When the reaction Ru(C2H5)Cp(CO)2* → Ru(CH3CH)Cp(CO)2* + H* on Ru(10-15) precovered with 11.8 H per nm² (1.69 nm² cell) is calculated with RPBE//rev-vdW-DF2 (remark: the top lies below the separated reactants or products), the energy of the activated complex relative to the reactant in the gas phase is 0.62 eV.

When SiHCl₃* → SiCl₃* + H* on Br-precovered, Si-terminated TaSi₂(101̄2) (7.9 Br/nm²) (A = 1.53 nm²) is calculated with r²SCAN+rVV10//rev-vdW-DF2 (remark: the same calculation in rev-vdW-DF2 missed its lab check on clean surfaces' barriers; the layer has a lower arrangement that the search missed; the barrier may be too high, as the path starts above the reactants' lowest state; the surface itself rearranges; the layer rearranges into a higher form than its reference, and a lower one may exist; may include a further rebuilding of the surface), the energy of the activated complex relative to the reactant in the gas phase is 2.20 eV.

We ran optB88-vdW//rev-vdW-DF2 on the elementary step *HCHO → *HCO + *H on Rh(111) in the presence of 1.9 adsorbed MeCp per nm² (A = 1.57 nm²) (remark: the same calculation in rev-vdW-DF2 missed its lab check on clean surfaces' barriers; any barrier to entering the layer is left out) and found that its energy of the activated complex relative to the reactant in the gas phase is -0.95 eV.

We ran optB88-vdW//rev-vdW-DF2 on the decomposition of *HCOOH to *HCO and *OH on CH₂CHCH₂-modified Ir(211) (CH₂CHCH₂ coverage 1.8 nm⁻²) (A = 1.09 nm²) (remark: the same calculation in rev-vdW-DF2 missed its lab check on clean surfaces' barriers; any barrier to entering the layer is left out) and found that its energy of the activated complex relative to the reactant in the gas phase is -0.64 eV.

When the reaction CH3CH2OH* → CH3CH2O* + H* on Mo(110) precovered with 2.3 (EtCp) per nm² (1.75 nm² cell) is calculated with rev-vdW-DF2 (remark: this method missed its lab check on clean surfaces' barriers; any barrier to entering the layer is left out), the energy of the activated complex relative to the reactant in the gas phase is -0.32 eV.

When the reaction Ta(CH3)3Cl2* → Ta(CH2)(CH3)2Cl2* + H* on Al-terminated Al3Ta(110) precovered with 17.9 Ta per nm² (1.4 nm² cell) is calculated with optB88-vdW//rev-vdW-DF2 (remark: the same calculation in rev-vdW-DF2 missed its lab check on clean surfaces' barriers), the energy of the activated complex relative to the reactant in the gas phase is -5.07 eV.

When the reaction SiH₃N(CH₃)₂* → SiH₂N(CH₃)₂* + H* on Ni/Si-terminated NiSi(111) precovered with 1.9 (EtCp) per nm² (A = 1.54 nm²) is calculated with r²SCAN+rVV10//rev-vdW-DF2 (remark: the same calculation in rev-vdW-DF2 missed its lab check on clean surfaces' barriers; the saddle has no imaginary mode on a rigid slab; any barrier to entering the layer is left out; the saddle is mainly another motion than the bond's breaking), the energy of the activated complex relative to the reactant in the gas phase is -0.80 eV.

When Si₂Cl₆* → SiCl₂SiCl₃* + Cl* on Co/Si-terminated CoSi(100) with 2.6 preadsorbed CH₂CHCH₂ per nm² (A = 1.17 nm²) is calculated with rev-vdW-DF2 (remark: this method missed its lab check on clean surfaces' barriers), the energy of the activated complex relative to the reactant in the gas phase is -1.26 eV and the transition-state destabilisation relative to the clean surface, both energies referenced to the gas (positive = less stable) is 0.32 eV.